Computed values

Formula, Symmetry, Case, Functional, Result
Ba2Lu2O5, "Ima2, orthorhombic", -, r2SCAN shifted to the HSE06 gap, refractive index at long wavelengths 1.90; electronic permittivity 3.63; refractive index at 589 nm 1.94; birefringence at long wavelengths 0.015; birefringence at 589 nm 0.016; Abbe number 39
cubic Ca2Sn, -, Sn-119 Moessbauer spectrometry, DFT-r2SCAN, isomer shift against CaSnO3 or SnO2 (Sn) 1.74 mm/s; quadrupole splitting (Sn) 0.00 mm/s
spinel CdMn2O4, -, -, DFT-r2SCAN, mean spins with what they induce (Mn) 3.93 μB
In11S16, P-4m2, -, DFT-r2SCAN, states at the Fermi level 0.14 per eV per atom
La2(CN2)3, "C2/m, monoclinic", -, GW (G0W0 from r2SCAN), theoretical band gap 4.57 eV
AgZn3, "P-6m2, hexagonal", -, DFT-r2SCAN, absorption of a small sphere in water (400 to 700 nm) 8.7 μm²/μm³; absorption of a small sphere in water (700 to 1350 nm) 2.7 μm²/μm³
C21H14BrClN2, "P-1, triclinic", -, r2SCAN+rVV10, "electrons per atom (filled shells, Br 4p) 5.0; band centre from the valence band top (filled shells, Br 4p) -2.66 eV; electrons per atom (filled shells, Cl 3p) 5.1; band centre from the valence band top (filled shells, Cl 3p) -3.31 eV"
Na6MnO4, "P63mc, hexagonal", -, r2SCAN+U, field gradient Vzz (Mn) -1.04 ×10²¹ V/m²; field gradient's asymmetry (Mn) 0.00; quadrupole coupling size (Mn) 8.27 MHz; highest NQR line (Mn) 2.48 MHz
Mg6PdAu5, "Immm, orthorhombic", -, DFT-r2SCAN, mean Bader charge (Mg) 1.61 e; mean Bader charge (Pd) -1.43 e; mean Bader charge (Au) -1.65 e
Ba7RhAu3, Cm, -, DFT-r2SCAN, plasma frequency 1.45 eV; rms Fermi velocity 2.24 ×10⁵ m/s; resistivity times mean free path 56.5 ×10⁻¹⁶ Ω m²; lowest plasma frequency 1.33 eV; highest plasma frequency 1.61 eV; resistivity times mean free path along best axis 46.1 ×10⁻¹⁶ Ω m²
Ca2Pd4InGe3, "P-4m2, tetragonal", -, DFT-r2SCAN, "electrons per atom (filled shells, Pd 4d) 9.3; band centre from the Fermi level (filled shells, Pd 4d) -3.54 eV; electrons per atom (filled shells, In 5s) 1.2; band centre from the Fermi level (filled shells, In 5s) -5.83 eV; electrons per atom (filled shells, In 5p) 2.2; band centre from the Fermi level (filled shells, In 5p) -3.28 eV"
Ca2Zn2Al, Immm, -, DFT-r2SCAN, mean Bader basin volume (Ca) 15.7 Å³; mean Bader basin volume (Zn) 28.0 Å³; mean Bader basin volume (Al) 26.8 Å³
NiZr2Se4, "Cm, monoclinic", -, DFT-r2SCAN, plasma frequency 0.36 eV; rms Fermi velocity 1.98 ×10⁵ m/s; resistivity times mean free path 803 ×10⁻¹⁶ Ω m²; lowest plasma frequency 0.26 eV; highest plasma frequency 0.41 eV; resistivity times mean free path along best axis 654 ×10⁻¹⁶ Ω m²
Ni2RhBi4, "C2/m, monoclinic", -, DFT-r2SCAN, states at the Fermi level 0.50 per eV per atom
MoHC2O3Cl6, "P-1, triclinic", -, r2SCAN+U+rVV10, theoretical least direct gap 2.77 eV
SiSb, "C2/m, monoclinic", -, r2SCAN+rVV10, "electrons per atom (filled shells, Si 3p) 2.7; band centre from the valence band top (filled shells, Si 3p) -4.06 eV; electrons per atom (filled shells, Sb 5s) 1.7; band centre from the valence band top (filled shells, Sb 5s) -9.11 eV; electrons per atom (filled shells, Sb 5p) 3.2; band centre from the valence band top (filled shells, Sb 5p) -3.07 eV"